Simulation summary

Sr3Ca3IrPt2 (P-6); r2SCAN; mean atomic volume: 28 Å3/atom
ThRuZn (Pnma); PBEsol; E<sub>form</sub>: -0.4 eV/atom
Nb2Bi2N (P-3m1); r2SCAN; D<sub>calc</sub>: 9.67 g/cm3; cohesive energy (E<sub>coh</sub>): 4.91 eV/atom; electronic DOS g(E<sub>F</sub>): 0.396 per eV per atom
RhKP (P4/nmm), compare: mixture; PBEsol against the same mixture; PBEsol decomposition energy ΔE<sub>decomp</sub> (compound minus competing-phase mixture): -18 meV per atom
Ir<sub>5</sub>Ru<sub>3</sub>P<sub>4</sub> (P-43m), (100)-oriented surface; RPBE; energy of nitrogen adsorption with the revised Perdew–Burke–Ernzerhof (RPBE) functional: -0.78 eV; energy of oxygen adsorption with the revised Perdew–Burke–Ernzerhof (RPBE) functional: 0.22 eV; RPBE adsorption energy difference E<sub>ads</sub>(N) − E<sub>ads</sub>(O): -1.01 eV
2H-AlGa<sub>3</sub>N<sub>4</sub> film 10 microns thick doped at 1 x 10^16 cm^-3; PBE bands corrected to HSE06 with PBE electron-phonon scattering, in an energy-diffusion equation; field at which an electron creates 10⁴ electron–hole pairs per centimetre travelled: 4.67 MV/cm
Pd<sub>3</sub>SrCsSb<sub>3</sub> (C2/m); r2SCAN+rVV10; magnetic moment per atom: 0.0 Bohr magnetons per atom
AlSi<sub>38</sub>BC<sub>38</sub>N<sub>2</sub> (Pm), silicon-site scandium (Sc<sub>Si</sub>); r2SCAN, against HSE06's band edges; depth ΔE of the deepest defect level from the closer of E<sub>c</sub> and E<sub>v</sub>: 0.66 eV; E<sub>A</sub> − E<sub>V</sub>: 0.66 eV
TbNi2Sb2 (P4/nmm), (100) surface; r2SCAN (remark: on (100), C next to Ni, H to Ni and Tb); DFT-r2SCAN energy of side-by-side CH<sub>4</sub> dissociation products: 0.38 eV
AcInGe (I41md); r2SCAN; magnetic moment per atom: 0.0 Bohr magnetons per atom
LiAlSiO4 (Imma); r2SCAN; modulus of rigidity (G): 119 GPa; Young's modulus of elasticity: 293 GPa
Lu2PoO2 (I4/mmm); r2SCAN+rVV10; magnetic moment per atom: 0.0 Bohr magnetons per atom
AuPt<sub>5</sub> (P4/mmm), (100)-oriented surface; PET-MAD (on structures that it relaxed, not DFT); energy barrier for dissociating gaseous H<sub>2</sub>O on the surface from a machine learning force field (MLFF), with structures optimised by the same model: 0.05 eV; H<sub>2</sub>O dissociation barrier from the adsorbed state, with energies and relaxed structures from a machine-learned interatomic potential: 0.70 eV
Pr2ThPt2 (R-3); r2SCAN (remark: 4f moments left out); magnetic moment per atom: 0.0 Bohr magnetons per atom
BiCuTe2 (P-3m1), (0001) surface; r2SCAN+rVV10; ionization energy: 4.8 eV
Sc2Pd2Pb (P4/mbm), (201) surface; PET-MAD, on structures that it relaxed and DFT didn't (remark: on (201), nearest to Sc); energy barrier for dissociating gaseous N<sub>2</sub> on the surface from a machine learning force field (MLFF), with structures optimised by the same model: 1.15 eV; N<sub>2</sub> dissociation barrier from the adsorbed state, with energies and relaxed structures from a machine-learned interatomic potential: 1.66 eV; energy of the N<sub>2</sub> dissociation transition state, optimised and evaluated with a machine-learned interatomic potential: 1.15 eV; co-adsorption energy of neighbouring N<sub>2</sub> fragments from a machine-learning interatomic potential at its own optimised geometries: 0.29 eV